First-principles data

Calculations on a (001) slab of palladium [Fm-3m, #225] (t_film = 9.7 Å) with DFT (PBEsol) yield an average nearest-neighbor distance of 2.726 Å, a slab thickness between the outermost nuclei of 7.683 Å and a shortest interatomic distance d_min of 2.723 Å. Calculations on a sheet of CoCl2 [P-3m1] (1 layer) with rev-vdW-DF2 yield an average nearest-neighbor distance of 2.415 Å, a distance between the outermost atomic planes of 2.689 Å and a cell parameter a of 3.475 Å. Calculations on a (010) slab of Pb2SnS2Se [Cm, #8] (t_film = 6.4 Å) with DFT (PBE) yield an average nearest-neighbor distance of 2.662 Å, a slab thickness between the outermost nuclei of 4.176 Å and a shortest interatomic distance d_min of 2.425 Å. With DFT (PBE), we obtain for a (110) slab of thortveitite (scandium disilicate) (t_film = 10.2 Å) an average nearest-neighbor distance of 1.721 Å, a slab thickness between the outermost nuclei of 9.326 Å and a shortest interatomic distance d_min of 1.622 Å.